First-principles data

Compound, Space group, System, Functional, Remark, Result
PtSeTe, #156, "Sb_Te, 1-in-9 replacement", r2SCAN meta-GGA, -, density of states within about 0.4 eV of the Fermi level 0.267 states/eV per atom
Ba3HfTi2O9, #164, -, r2SCAN meta-GGA, doubtful: it includes the strain energy of another functional's geometry, energy of formation -3.5 eV/atom
TaNbMoP3, #38, -, r2SCAN meta-GGA, -, lattice constant a 6.530 Å; lattice constant b 3.293 Å; lattice constant c 17.17 Å; density 8.325 g/cm³; mean distance to the nearest neighbour 2.492 Å; mean distance from Mo to its 6 nearest neighbours 2.477 Å
BaSr2CdFe2O6, #8, -, revPBE, -, net moment 0.6 μB/atom